First-principles data

r2SCAN+U+rVV10 gives KSrCoBr5 in C2/c a hole effective mass at 2 degrees from the direction perpendicular to the bc plane of 2.7 mₑ, a hole mass 2° off the c-axis of 8.2 mₑ and a hole effective mass along the b axis of 13 mₑ.
r2SCAN+rVV10 gives CsTl4Sb2 in Cmmm an absorptive part of the interband relative permittivity at 0.5 eV of 20, an absorptive part of the interband relative permittivity at 0.75 eV of 25, an absorptive part of the interband relative permittivity at 1 eV of 32, an absorptive part of the interband relative permittivity at 1.25 eV of 27, an absorptive part of the interband relative permittivity at 1.5 eV of 27 and an absorptive part of the interband relative permittivity at 2 eV of 20.